| compound | space group | system | functional | result |
|---|---|---|---|---|
| Al7PSb6 | I-4m2 | neutral P-on-Al antisite defect (P_{Al}) (site 1 of 4), calculated in a cell of 28 atoms | DD-r2SCANH | theoretical largest energy gap near the Fermi level 0.253 eV; theoretical ε(lowest unoccupied) − ε(highest occupied) 0.000 eV |
| Sr2PtNSb | P4/mmm | In substituting for Sb, 1 in 6 | PET-OMat-S (machine-learned potential) | substitution energy E_sub 0.94 eV |
| BaSrMgPd | R3m | - | DFT-HSE06 | density of electronic states g(E) within roughly 0.4 eV on either side of the Fermi level 0.630 states/eV per atom |
| AgCu2Al4 | I4mm | - | HSEsol | theoretical energy band gap 0.00 eV |
| ScAlTa2O8 | P2/m | - | DFT-r2SCAN | lattice parameter along the a axis 4.635 Å; unit cell dimension b 3.061 Å; length of lattice vector c 9.366 Å |
| Ta3NbO10 | Cm | - | DFT-r2SCAN | lattice parameter along the a axis 7.687 Å; unit cell dimension b 7.725 Å; length of lattice vector c 6.810 Å; lattice angle β of the conventional cell 106.4 degrees |
| Na3Ba3AsSb2 | - | film with its surfaces parallel to the (10-10) planes, ~7 Å thick, indexed on the ordered crystal's axes, outermost Ba replaced by Ca | DFT-HSE06 | theoretical energy band gap 0.57 eV |
| Ir2NiGe4 | - | film with its surfaces parallel to the (001) planes, ~11 Å thick, indexed on the ordered crystal's axes, outermost Ir replaced by Co | DFT-HSE06 | density of electronic states g(E) within roughly 0.2 eV on either side of the Fermi level 0.361 states/eV per atom |
| PdNb2Se6 | C2/m | - | HISS | density of electronic states g(E) within roughly 0.4 eV on either side of the Fermi level 0.127 states/eV per atom |
| Mg2C3 | P21/c | - | MGGAC | theoretical largest energy gap near the Fermi level 2.269 eV; theoretical ε(lowest unoccupied) − ε(highest occupied) 2.269 eV |
| Nb5Mn | P4/mmm | - | DFT-PBEsol | c33 288.6 GPa; c44 40.32 GPa; Poisson's ratio ν_H in the Hill approximation 0.387; longitudinal wave velocity of the polycrystalline aggregate 5.429 km/s; transverse acoustic velocity v_T in polycrystalline form 2.332 km/s; Debye temperature from elastic wave velocities 309.5 K |
| IrNi | Pmmn | - | DFT-r2SCAN | theoretical energy band gap 0.00 eV |